DFT results

monoclinic Rb$_{2}$NaInI$_{4}$ in #10, (100) plane strained biaxially by +1.5%, remaining dimensions unchanged by GGA-PBEsol => energy difference ΔE with respect to the unstrained lattice 1.714 meV atom⁻¹, ⟨σ$_{∥}$⟩ (tension positive) 0.418 GPa
monoclinic Ga$_{2}$AlPTe$_{3}$ in #8 by vdW-DF3-opt1 => atomic volume 27 Å3/atom